First-principles data

Task: estimate the transition-state theory on rev-vdW-DF2//r2SCAN+rVV10 result for the reaction O-H* + HfCl4 → O-HfCl3* + HCl at a full inhibitor layer of butanethiol (bound by BuSH + NH2* → C4H9S* + NH3; 3.8 per nm²) on aminated (001) surface of monoclinic HfO2 with bridging NH2 and OH densities of 3.8 and 3.8 nm⁻², respectively (surface cell area 1.06 nm², p = 10 Pa) (remark: not checked against measurements; from a constrained structure, not a true saddle; other bonds change too; the slab has a lower form; the top is only an upper limit; the top may be a constrained point on the way into the layer; with estimated vibrations).
Answer: base-10 logarithm of the per-site net rate in s⁻¹ at 150 °C, assuming no competing reactions -7.1, base-10 logarithm of the per-site net rate in s⁻¹ at 250 °C, assuming no competing reactions -5.9 and base-10 logarithm of the per-site net rate in s⁻¹ at 350 °C, assuming no competing reactions -5.1